First-principles data

compound & space group & system & method & remark & result \\
\hline
Pb1 Pd1 Se1 & Pca21 & - & PBEsol & - & density of states N(E) averaged over approximately E_F ± 0.4 eV 0.329 states/eV per atom \\
TiNbC & P-3m1 & 2 + 2 superlattice & HSE06 & - & density of states N(E) averaged over approximately E_F ± 0.4 eV 0.552 states/eV per atom \\
Ge4 La2 Ni1 Pt1 & Amm2 & superlattice, 1/1 stacking & HSEsol & - & density of states N(E) averaged over approximately E_F ± 0.4 eV 0.317 states/eV per atom \\
HfPdRuCu & P4/mmm & 1 + 1 superlattice & r2SCAN & - & density of states N(E) averaged over approximately E_F ± 0.4 eV 0.565 states/eV per atom \\
Nb1 Ni2 & Immm & - & PBEsol & - & density of states N(E) averaged over approximately E_F ± 0.4 eV 0.745 states/eV per atom \\
Ir1 O4 Ru1 & P21/c & superlattice, 1/1 stacking & PBEsol & - & density of states N(E) averaged over approximately E_F ± 0.4 eV 0.558 states/eV per atom \\
Ba1 Ca1 Si4 & P6/mmm & superlattice, 1/1 stacking & AM05 & - & density of states N(E) averaged over approximately E_F ± 0.4 eV 0.491 states/eV per atom \\
Cr1 Mo1 P2 & P-6m2 & superlattice, 2/2 stacking & r2SCAN+rVV10 & - & density of states N(E) averaged over approximately E_F ± 0.4 eV 0.506 states/eV per atom \\
In1 Nb1 & R-3m & - & r2SCAN & - & density of states N(E) averaged over approximately E_F ± 0.4 eV 0.670 states/eV per atom \\
A15 V3Sn & Pm-3n & - & LDA & - & density of states N(E) averaged over approximately E_F ± 0.4 eV 1.421 states/eV per atom \\
N1 Ta2 Zr1 & P4/nmm & - & LAK & - & density of states N(E) averaged over approximately E_F ± 0.4 eV 0.611 states/eV per atom \\
In4 S1 Se1 & R-3m & superlattice, 2/2 stacking & HISS & - & density of states N(E) averaged over approximately E_F ± 0.4 eV 0.274 states/eV per atom \\
S4 Ta1 W1 & R3m & superlattice, 2/2 stacking & OFR2 & - & density of states N(E) averaged over approximately E_F ± 0.4 eV 0.332 states/eV per atom \\
Al3 Co2 Mo1 & P4/mmm & - & r2SCAN & - & density of states N(E) averaged over approximately E_F ± 0.4 eV 0.615 states/eV per atom \\
Au1 C1 O3 & R-3c & - & MS-B86bl & - & density of states N(E) averaged over approximately E_F ± 0.4 eV 0.501 states/eV per atom \\
Cu3 Ni3 Rh2 & Pmmm & superlattice, 1/1 stacking & MS0 & - & density of states N(E) averaged over approximately E_F ± 0.4 eV 0.975 states/eV per atom; spin polarization near the Fermi level -25.27 %; highest spin moment of any atom 0.779 μ_B \\
Ag2 P2 Sn1 & P-3m1 & - & LDA & - & density of states N(E) averaged over approximately E_F ± 0.4 eV 0.410 states/eV per atom \\
Ge1 Mg2 Sn1 Sr1 & P4/mmm & superlattice, 2/2 stacking & r2SCAN & - & density of states N(E) averaged over approximately E_F ± 0.4 eV 0.319 states/eV per atom \\
Pb3NBi & P63/mmc & - & WC & - & density of states N(E) averaged over approximately E_F ± 0.4 eV 0.333 states/eV per atom \\
Al1 Ga1 Hg1 Ni3 & Pmmm & superlattice, 1/1 stacking & PBEsol & - & density of states N(E) averaged over approximately E_F ± 0.4 eV 0.476 states/eV per atom \\
As1 P1 Sb1 Y3 & Pmmn & superlattice, 2/2 stacking & HSE06 & doubtful: the k-mesh, or the interpolation on it, may be too coarse & density of states N(E) averaged over approximately E_F ± 0.4 eV 0.076 states/eV per atom \\
Co2 Ge1 Li1 & Fm-3m & - & r2SCAN & doubtful: the average over energy may be far from the value at the Fermi level itself, and can even change the other way & density of states N(E) averaged over approximately E_F ± 0.4 eV 0.621 states/eV per atom \\
Li1 Se2 Sm1 & R-3m & - & r2SCAN & - & density of states N(E) averaged over approximately E_F ± 0.4 eV 0.623 states/eV per atom; spin polarization near the Fermi level 88.13 %; highest spin moment of any atom 5.034 μ_B \\
Al1 Co1 Mn1 Rh1 & F-43m & - & LDA & - & density of states N(E) averaged over approximately E_F ± 0.4 eV 0.618 states/eV per atom; spin polarization near the Fermi level 78.85 %; isotropic shear modulus μ (Hill approximation) 107.3 GPa; Young's modulus E in the Hill approximation 278.6 GPa; C11 323.2 GPa; C12 184.1 GPa \\